Calculated properties

We ran r2SCAN+rVV10 on YFeB (space group P4/nmm) (remark: elastically unstable) and found that its stiffness matrix element C11 is 129 GPa, its stiffness matrix element C12 is 148 GPa, its stiffness matrix element C13 is 56.2 GPa, its stiffness matrix element C33 is 103 GPa, its stiffness matrix element C44 is 53.2 GPa and its stiffness matrix element C66 is 108 GPa.
We ran r2SCAN meta-GGA on Ga3Co2Ca2 (space group No. 12) and found that its stiffness matrix element C22 is 119 GPa.
We ran r2SCAN meta-GGA on InIrNi2B (space group No. 123) and found that its stiffness matrix element C44 is 36.2 GPa.
We ran r2SCAN meta-GGA on NiSrN (space group No. 131) and found that its stiffness matrix element C11 is 239 GPa, its stiffness matrix element C12 is 37.6 GPa, its stiffness matrix element C13 is 55.4 GPa, its stiffness matrix element C33 is 153 GPa, its stiffness matrix element C44 is 39.1 GPa and its stiffness matrix element C66 is 28.8 GPa.
We ran r2SCAN meta-GGA on Pd2RhFe3 (space group No. 65) and found that its stiffness matrix element C66 is 38.1 GPa.
We ran r2SCAN meta-GGA on VNiPt (space group Pmmm) and found that its stiffness matrix element C11 is 392 GPa.
We ran r2SCAN meta-GGA on Al3Ga8In3 (space group No. 71) and found that its stiffness matrix element C66 is 6.6 GPa.
We ran r2SCAN meta-GGA on Mn3Cr3B8 (space group No. 25) and found that its stiffness matrix element C11 is 387 GPa and its stiffness matrix element C13 is 124 GPa.